oxygen vacancy in 5:1:6 amorphous In-Ga-Zn oxide (In:Ga:Zn cation ratio), 162-atom sample no. 4 / r2SCAN + transition-state theory (remark: a learned potential made the glass; not checked against measurements) / log10 of the defect diffusion coefficient in cm²/s at 100 °C, with the Fermi level at the CBM and trapping at charge 0: -19.0 / log10 of the defect diffusion coefficient in cm²/s at 200 °C, with the Fermi level at the CBM and trapping at charge 0: -15.2 / log10 of the defect diffusion coefficient in cm²/s at 300 °C, with the Fermi level at the CBM and trapping at charge 0: -12.7 / log10 of the defect diffusion coefficient in cm²/s at 400 °C, with the Fermi level at the CBM and trapping at charge 0: -10.9
dissociative electron capture by gaseous W(O)H to give WO⁻ and atomic hydrogen / B2GP-PLYP-D3(BJ)//ωB97X-D3(BJ) (remark: not checked against measurements) / thermochemical onset at 0 K: 1.75 eV
electron-impact cracking of WO2H gas to WO2⁺ + H + 2e⁻ / ωB97M-V//ωB97X-D3(BJ) (remark: not checked against measurements) / thermochemical onset at 0 K: 12.15 eV
gas-phase reaction Hf(nPr)4 → HfH(nPr)3 + propene / PBE0-D3(BJ) / transition-state imaginary wavenumber (magnitude): 82 cm⁻¹ / d(C-H) of the breaking bond in the transition state: 2.073 angstrom / d(Hf-C) of the breaking bond in the transition state: 2.550 angstrom / forming Hf-H bond length in the transition state: 1.870 angstrom
gas-phase dissociative electron attachment e⁻ + SiH3(Me-amd) → SiH2(Me-amd)⁻ + H, Me-amd: N,N'-dimethylacetamidinato / r2SCAN-D4//ωB97X-D3(BJ) (remark: not checked against measurements) / thermochemical onset at 0 K: 2.27 eV
a-SiO2 with a surface OH coverage of 4.1 per nm², reaction O-[C3H9Si]* + MoF6 → O-MoF5* + [C3H9Si]F at a full inhibitor layer of (dimethylamino)trimethylsilane (bound by SiMe3(NMe2) + H* → SiC3H9* + C2H7N; 2.8 per nm²), 1.45 nm² cell / r2SCAN+rVV10 (remark: one patch of a glass that a learned potential made; the slab has a lower form) / Si–F distance between the reacting atoms in the transition state: 1.99 angstrom / Mo–O distance between the reacting atoms in the transition state: 2.03 angstrom / Si–O distance between the reacting atoms in the transition state: 2.16 angstrom / Mo–F distance between the reacting atoms in the transition state: 2.03 angstrom
gas-phase reaction CH3NCH2 → CH2NCH2 + H / CCSD(T)//PBE0-D3(BJ) (remark: not checked against measurements) / reaction enthalpy at 298 K: 369.6 kJ/mol
dissociation of Al(acac)I2* into AlI2* and acac* on Al/Sc-terminated Al3Sc(111), acac: acetylacetonate / rev-vdW-DF2 (remark: this method missed its lab check) / Ea from the adsorbed reactant: 0.70 eV / transition-state energy relative to the gas-phase reactant: -1.63 eV
amorphous ternary oxide containing indium and gallium in a mole ratio of 1 to 1, O atom (bonded to 3 In and 1 Ga at 1.85 to 2.28 Å), defect-free, quenched sample 4 / LAK on r2SCAN geometries (remark: such values missed their lab check; a learned potential made the glass) / nuclear quadrupole coupling constant C_Q of ¹⁷O: -1.93 MHz
a-In-Ga-Zn-O (In:Ga:Zn = 1:2:1) containing an O_i defect, at a site where it rests at charge 0 as a peroxide ion, with O bonded to Ga at 1.93 Å, Zn at 2.11 Å, and O bonded to Ga at 1.93 Å, In at 2.23 Å, Fermi level at the conduction band minimum, against ½O2 / HISS (remark: a learned potential made the glass; not checked against measurements, and a related check on crystals missed; a single hole may be bound too weakly; one site in one model) / defect formation energy, q = -1: -0.19 eV
aqueous cleavage of the Si-O bond of Si(OSi(OH)3)F2-OSi(OH)3 (a cluster model of SiO2) by water, 3 further explicit waters, in pure water, associative path / ωB97M-V/SMD//B3LYP-D4 (remark: this method missed its lab check) / electronic energy of the product complex relative to the isolated reactants: -42.8 kJ/mol
electron-attachment-induced cleavage of vapor-phase BClI into neutral BCl and the atomic iodine anion / CCSD(T)//ωB97X-D3(BJ) (remark: not checked against measurements) / thermochemical onset at 0 K: -1.24 eV